sapphire (alumina), (Mg(Al) + C(O)) complex, charge 0, C1 symmetry, local vibrational mode: the only one by r2SCAN meta-GGA (remark: its lab check passed, but had no case like this) => vibrational frequency in the harmonic approximation 934 cm^-1, ω_harm (¹²C → ¹³C at the defect's C) 908 cm^-1
antipolar Pbca phase of Hf0.5Zr0.5O2 with La substituted on 12.5% of the cation sites and 3.12% of the O sites vacant for charge compensation, +2% biaxial strain relative to the polar phase's (111) plane, lowest-energy orientation for this phase, one Hf14Zr14La4O62 SQS cell by r2SCAN+rVV10 (remark: not checked against measurements) => smallest pseudocubic lattice constant 5.129 Å, second-longest pseudocubic lattice parameter 5.200 Å, long-axis lattice parameter of the pseudocubic cell 5.317 Å
bare β-Ga2O3(010), ordered monolayer of the sulfonic acid C6H6O3S (R-SO3H → RSO3* + H*, R = phenyl, H* on a surface anion), 3-molecule cell, 4.37 molecules/nm² by rev-vdW-DF2 (remark: not checked against measurements; the uncoated surface has a lower, rebuilt form) => reaction energy per molecule relative to the uncoated surface and gas-phase molecules (negative = favorable) -2.74 eV, areal reaction energy ΔE/A (uncoated surface and gas as reference, ΔE < 0 favorable) -12.0 eV/nm²
3C-silicon carbide, Mn(Si), 3C polytype, charge -1, spin 2, about Cs symmetry, nucleus: C with 3 Si at 1.82 to 1.85 Å and 1 Mn at 2.02 Å, 2.02 Å from the atom with the most spin by DD-PBE0 on HSE06 geometries => isotropic ¹³C hyperfine coupling constant -8.01 MHz, dipolar part of the ¹³C hyperfine interaction, (A∥ − A_iso)/2 -1.19 MHz, atomic spin population (Voronoi partitioning) 0.007 electrons
amorphous ternary oxide containing indium and zinc in a mole ratio of 1 to 1, O atom (bonded to 3 In; 2.94 Å from the defect) at an O vacancy holding one H (charge +1; as H on metal; the missing O was bonded to 2 In and 2 Zn; nearest metals Zn at 1.9 Å, In at 2.1 Å, In at 2.2 Å, Zn at 2.3 Å and Zn at 3.0 Å) by r2SCAN meta-GGA (remark: not checked against measurements; a learned potential made the glass; without the cell's charged background, about 0.2 eV higher per unit of positive charge; with the core hole its sign may differ) => initial-state O 1s core-level binding energy shift relative to the O average in the defect-free film -0.38 eV, initial-state contribution to the O 1s binding energy shift, referenced to the same atom with no defect present 0.08 eV
hexagonal ruthenium (space group P63/mmc, no. 194), Si-F complex (substitutional Si and off-center substitutional F on two Ru sites), cell with 96 lattice sites, actual separation 3.64 Å, nominal site separation 4.27 Å, 3 bridging host atoms, F 3-fold coordinated to Ru by r2SCAN meta-GGA => d_min(F-Ru) 2.15 Å, offset Δr(F) from the lattice site 0.68 Å
Si_C near the 4H-SiC(1-100)/SiO2 interface, in 4H-SiC, 2.1 Å from interface 2, site coordinated by 4 Si by HISS (remark: one site in one model; includes a wider rearrangement of the stack; its rebonding leaves an atom further out short of a bond; not converged with the cell's size; its depth differs with its charge; the same calculation in HSE06 missed its lab check) => U_eff (q = +3) -0.39 eV
alpha-quartz GeO2 (space group P3121), Hf on Ge's site next to Si on Ge's site, charge 0, C1 symmetry, local vibrational mode: the 6th highest of 9, in a phonon gap by r2SCAN meta-GGA => polar angle θ of the displacement relative to c (defect Si) 3 degrees